Calculated properties

## aqueous-phase [Ti(C₂H₅O₂)(OH)₃], distorted trigonal bipyramidal, singlet, ligand bound by 1 alcohol O and 1 alcohol OH, protonated at coordinated alcohol O; ligand, in any protonation state: ethylene glycol
B3LYP-D4/C-PCM with no outer waters results
bond length from Ti to the ligand's alcohol O: 1.841 Å
bond length from Ti to the ligand's alcohol OH: 2.342 Å
shortest bond length from Ti to hydroxide: 1.832 Å
longest bond length from Ti to hydroxide: 1.851 Å